Computed values

r²SCAN run on Cu2FeInSe4 (P-4m2), temperature: 300 finished: r2SCAN four-phonon scattering fraction for heat-carrying modes at 300 K = 18 %, Λ_50 at 300 K (phonon BTE, r2SCAN) = 183.1 nm